DFT results

Within r2SCAN+rVV10 on rev-vdW-DF2 geometries, an ordered monolayer of the thiol C6H5F9S (R-SH → RS* + H*, R = 1H,1H,2H,2H-perfluorohexyl, H* on a surface anion) on clean rutile SnO2(110) (remark: not checked against measurements; sensitive to the slab's thickness; a small difference, which magnifies errors) is found to have a differential reaction energy per molecule from 1.86 to 2.33 molecules/nm² (negative = favorable) of -2.6 eV and a differential reaction energy per molecule from 2.33 to 3.11 molecules/nm² (negative = favorable) of -2.3 eV.